Calculated properties

r2SCAN+rVV10 predicts that Cd in an interstitial position in Bi8Pd4Ca3 (No. 55) has a change in the cell's net magnetic moment due to a single cadmium interstitial of 0.00 μ_B.